Calculated properties

With r2SCAN+rVV10, we obtain for Cs4CuAgAs2 [No. 12] a mean Bader effective charge QB of Cs of 0.69 e, a mean Bader effective charge QB of Cu of -0.12 e, a mean Bader effective charge QB of Ag of -0.25 e and a mean Bader effective charge QB of As of -1.19 e.